Computed values

Task: estimate the DD-RSH-CAM with spin-orbit coupling result for cubic zirconium vanadate (space group Pa-3, no. 205).
Answer: computed difference between the lowest direct and fundamental band gaps (E_dir − Eg) in DD-RSH-CAM 0.02 eV